Computed values

Task: estimate the rSCAN result for rhombohedral perovskite BiAlO3.
Answer: theoretical widest gap near the Fermi level 3.357 eV and theoretical gap between filled and empty levels 3.357 eV

Q: What does evGW0@r2SCAN give for a substitutional tellurium impurity at the silicon site (site 1 of 2) in SiO2 in P2_12_12_1 (1 out of 8)?
A: The theoretical widest gap near the Fermi level is 6.978 eV and the theoretical gap between filled and empty levels is 6.978 eV.
Measurements on undoped SiO2 (phase not stated) find a band gap of 9.0 eV (indirect).

Q: What does r2SCAN meta-GGA give for SrPb2Ti3O9 in Pm?
A: The theoretical widest gap near the Fermi level is 2.370 eV and the theoretical gap between filled and empty levels is 2.370 eV.

Task: estimate the N12-SX result for a substitutional aluminum impurity at the germanium site in InGeO3 in P-31m (1 out of 6) (remark: doubtful).
Answer: theoretical widest gap near the Fermi level 1.348 eV

Q: What does HSE06 hybrid DFT give for Rb2Cd5As4 in Cmcm?
A: The theoretical widest gap near the Fermi level is 0.308 eV and the theoretical gap between filled and empty levels is 0.308 eV.

Task: estimate the HSE06 hybrid DFT result for a neutral Pb vacancy (site 1 of 2) in NaScPb2O6 in R3 (30-atom cell).
Answer: theoretical widest gap near the Fermi level 1.034 eV, theoretical gap between filled and empty levels 0.000 eV, net spin moment of the cell 4 μB and largest spin moment on one atom 0.888 μB

Task: estimate the HSE06 hybrid DFT result for a substitutional germanium impurity at the arsenic site in CoAsO4 in Imma (1 out of 4).
Answer: theoretical widest gap near the Fermi level 3.023 eV, theoretical gap between filled and empty levels 0.000 eV, net spin moment of the cell 1 μB and largest spin moment on one atom 0.126 μB

Q: What does r2SCAN meta-GGA give for a substitutional tin impurity at the indium site in AgInGeS4 in I-4 (1 out of 5)?
A: The theoretical widest gap near the Fermi level is 0.999 eV and the theoretical gap between filled and empty levels is 0.084 eV.

Task: estimate the DD-r2SCANH result for Na2ZnGe2S6 in Cc.
Answer: theoretical widest gap near the Fermi level 4.272 eV and theoretical gap between filled and empty levels 4.272 eV
In the lab, Na2ZnGe2S6 (Cc) shows a band gap of 3.25 eV.

Task: estimate the HSE12 result for ScGeSbTe4 in P1.
Answer: theoretical widest gap near the Fermi level 0.434 eV and theoretical gap between filled and empty levels 0.434 eV

Task: estimate the HSE06 hybrid DFT result for Ag3AsS4 in Pmn21 (remark: doubtful).
Answer: theoretical widest gap near the Fermi level 1.652 eV

Task: estimate the r2SCAN+D4 result for MgHgZn3Te5 in R3m.
Answer: theoretical widest gap near the Fermi level 0.920 eV and theoretical gap between filled and empty levels 0.920 eV

Task: estimate the r2SCAN+rVV10 result for a substitutional zinc impurity at the silicon site in Ba3SiO5 in I4/mcm (1 out of 4).
Answer: theoretical widest gap near the Fermi level 4.056 eV and theoretical gap between filled and empty levels 0.000 eV

Task: estimate the HSEsol result for NbZn7Se8 in P-4m2 (dopants far apart) (remark: doubtful: the moment doesn't fit the electron count, so bands are partly filled on this k-mesh).
Answer: theoretical widest gap near the Fermi level 1.157 eV, theoretical gap between filled and empty levels 0.000 eV, net spin moment of the cell 2.25 μB and largest spin moment on one atom 0.822 μB

Task: estimate the r2SCAN+rVV10 result for a substitutional cadmium impurity at the copper site (site 2 of 3) in ScCu2InO4 in C2/m (1 out of 8).
Answer: theoretical widest gap near the Fermi level 0.919 eV and theoretical gap between filled and empty levels 0.000 eV

Task: estimate the HSE06 hybrid DFT result for InGa5P6 in P2.
Answer: theoretical widest gap near the Fermi level 2.297 eV and theoretical gap between filled and empty levels 2.297 eV